3C-SiC, Si-site vanadium, in its lowest form at each charge | HSE06 (remark: not checked against measurements) | trap level Et − Ev (0/1-): 2.09 eV | pressure derivative of the (0/-1) level position above the valence-band maximum: 16 meV/GPa | pressure coefficient of EC − ε(0/-1): -19 meV/GPa
Al₇BN₈ (Cm), N-site P, an ordered alloy, on the 2a site with 1 B + 3 Al neighbours at a mean 1.83 Å | DD-RSH-CAM | trap level Et − Ev (4+/2+): 1.66 eV | trap depth Ec − Et (4+/2+): 4.24 eV | trap level Et − Ev (2+/0): 1.93 eV | trap depth Ec − Et (2+/0): 3.97 eV
C-type Dy₂O₃, Dy-site Au, on the 24d site with 6 O neighbours at a mean 2.28 Å | HSE06 (remark: spin-orbit coupling matters here, and is left out; less sure for a partly filled d or f shell; the carriers may be the host's own; a charge may not be stable; the host's gap may be too narrow) | trap level Et − Ev (2+/0): 1.13 eV | trap depth Ec − Et (2+/0): 4.33 eV
monoclinic ZrO2 (P21/c), Nb on Zr's site next to a vacancy of Zr, in its lowest form at each charge | HSE06 (remark: its two charges lie on unlike sites or axes; not checked against measurements) | trap level Et − Ev (3-/4-): 4.71 eV | pressure derivative of the (-3/-4) level position above the valence-band maximum: 28 meV/GPa | pressure coefficient of EC − ε(-3/-4): -31 meV/GPa